Computed values

- aqueous [Fe(NH3)2(H2O)4]³⁺, octahedral, sextet: B3LYP-D4/C-PCM with no outer waters highest harmonic wavenumber 3798 cm-1
- aqueous [MoF5(OH)]²⁻, octahedral, triplet: B3LYP-D4/C-PCM with no outer waters highest harmonic wavenumber 3744 cm-1
- [Ru(C₂H₃O₂)(H₂O)₅]2+ in water, octahedral, doublet, ligand bound by 1 carboxyl O; ligand, in any protonation state: acetate: B3LYP-D4/C-PCM with no outer waters highest harmonic wavenumber 3786 cm-1
- [Cu(HO₂)₂(H₂O)₃]⁰(aq), square pyramidal, doublet, ligand bound by 2 O, protonated at O ×2; ligand, in any protonation state: peroxide: B3LYP-D4/C-PCM with no outer waters highest harmonic wavenumber 3841 cm-1
- aqueous [TiF2(OH)2(H2O)2], distorted octahedral, singlet: B3LYP-D4/C-PCM with no outer waters highest harmonic wavenumber 3831 cm-1
- aqueous [In(C7H3NO4)(H2O)4]⁺, pentagonal bipyramidal, singlet, ligand bound by 2 carboxyl O and 1 ring N; ligand, in any protonation state: dipicolinate: B3LYP-D4/C-PCM with no outer waters highest harmonic wavenumber 3805 cm-1
- [In(NH₃)₂(OH)(H₂O)₃]2+ in water, distorted octahedral structure, 2S + 1 = 1: B3LYP-D4/C-PCM with no outer waters highest harmonic wavenumber 3813 cm-1
- aqueous [PtCl6]²⁻, octahedral, singlet: B3LYP-D4/C-PCM with no outer waters highest harmonic wavenumber 315 cm-1
- [Fe(C₃H₄N₂)(H₂O)₅]2+ in water, octahedral, quintet, ligand bound by 1 ring N, protonated at ring N; ligand, in any protonation state: pyrazole: B3LYP-D4/C-PCM with no outer waters highest harmonic wavenumber 3833 cm-1
- [RhCl(H₂O)₅]2+ in water, singlet octahedral complex: B3LYP-D4/C-PCM with no outer waters highest harmonic wavenumber 3774 cm-1
- [Fe(C₃H₄N₂)₂(H₂O)₄]³⁺ in aqueous solution, octahedral, sextet, ligand bound by 2 ring N, protonated at ring N ×2; ligand, in any protonation state: pyrazole: B3LYP-D4/C-PCM with no outer waters highest harmonic wavenumber 3801 cm-1
- [Co(C₃H₄N₂)₂(H₂O)₄]2+ in water, octahedral, quartet, ligand bound by 2 ring N, protonated at ring N ×2; ligand, in any protonation state: imidazole: B3LYP-D4/C-PCM with no outer waters highest harmonic wavenumber 3834 cm-1
- aqueous [In(NO3)(OH)(H2O)4]⁺, octahedral, singlet, ligand bound by 1 O; ligand, in any protonation state: nitrate: B3LYP-D4/C-PCM with no outer waters highest harmonic wavenumber 3803 cm-1
- [Ni(SO₃)(H₂O)₅]⁰(aq), octahedral, triplet, ligand bound by 1 O; ligand, in any protonation state: sulfite: B3LYP-D4/C-PCM with no outer waters highest harmonic wavenumber 3827 cm-1
- [Bi(C₄H₄O₆)(H₂O)₅]⁺(aq), distorted pentagonal bipyramidal, singlet, ligand bound by 1 alcohol O and 1 carboxyl O, protonated at alcohol O and carboxyl O; ligand, in any protonation state: L-tartrate: B3LYP-D4/C-PCM with no outer waters highest harmonic wavenumber 3831 cm-1
- [CoCl(H₂O)₅]⁺(aq), spin-3/2 octahedral complex: B3LYP-D4/C-PCM with no outer waters highest harmonic wavenumber 3830 cm-1